## HgS in P63/mmc
HSEsol results
remark: doubtful: it includes the strain energy of another functional's geometry
relative energy E_rel (reference: P3221 structure): 253.3 meV atom⁻¹

## Se in No. 12
DFT-LDA results
remark: doubtful: it includes the strain energy of another functional's geometry
relative energy E_rel (reference: P3221 structure): 43.59 meV atom⁻¹